Simulation summary

Q: What does HSE give for M'-type dysprosium tantalate(010) surface (thickness t = 5.4 Å) (remark: not the ground state)?
A: The largest spin moment on one atom is 4.912 μB.

Task: estimate the HSE result for CoNiZnGe(110) surface (space group F4̄3m) (thickness t = 6.0 Å).
Answer: largest spin moment on one atom 1.801 μB

Q: What does GGA-PBEsol give for BaLa₂FeS₅ (space group I4/mcm) (remark: doubtful: it relaxed to a cell whose proportions differ from the given one's by over 8%)?
A: The largest spin moment on one atom is 3.013 μB.

Task: estimate the r²SCAN+rVV10 result for Ti at the Ru position in RuCuO₄ (space group Pnc2) (1/4 substitution).
Answer: largest spin moment on one atom 1.134 μB

Task: estimate the GGA-PBEsol result for the (101) surface of K2MnCl4Br2 (space group I4/mmm) (11.3 Å film).
Answer: largest spin moment on one atom 2.825 μB

Q: What does r²SCAN give for a (010)-oriented surface of NaNiO₂ (sodium nickel oxide) (space group P2₁/c) (thickness t = 13.5 Å)?
A: The largest spin moment on one atom is 1.473 μB.

Q: What does HSE give for the (11-20) surface of LaIrSbO6 (space group P312) (10.6 Å film)?
A: The largest spin moment on one atom is 0.718 μB.

Q: What does HSE give for a (001)-oriented surface of layered perovskite potassium tetrafluoronickelate(II) (thickness t = 13.0 Å) (remark: not the ground state)?
A: The largest spin moment on one atom is 1.764 μB.

Q: What does HSE give for the (100) surface of Mn3Ni (space group I4/mmm) (3.5 Å film)?
A: The largest spin moment on one atom is 4.204 μB.

Task: estimate the vdW-DF-cx result for Bi at the Cu position in delafossite LaCuO₂ (1/8 substitution) (remark: doubtful: the result may have an error that comes from the set-up or the analysis).
Answer: largest spin moment on one atom 0.598 μB

Task: estimate the TPSS result for a 2D sheet of CrPd₂O₆.
Answer: largest spin moment on one atom 2.029 μB

Q: What does SOGGA give for Eu₂SiS₄ (europium thiosilicate) (space group P2₁/m)?
A: The largest spin moment on one atom is 6.639 μB.

Task: estimate the r²SCAN result for Ag substituting for W in triclinic CuWO4 (space group P-1) (1 in 4) (remark: not the ground state).
Answer: largest spin moment on one atom 0.852 μB

Q: What does r²SCAN give for TiMnCoGe(110) surface (space group F4̄3m) (thickness t = 4.1 Å) (remark: doubtful)?
A: The largest spin moment on one atom is 3.362 μB.

Q: What does HSE give for KUF₆(112̄0) surface (space group R3̄) (thickness t = 11.5 Å)?
A: The largest spin moment on one atom is 0.853 μB.

Task: estimate the GGA-PBEsol result for Co at the Al position (site 1 of 2) in Sc₉Al₃O₂ (space group P3̄m1) (16.7% Co-doped) (remark: doubtful).
Answer: largest spin moment on one atom 0.607 μB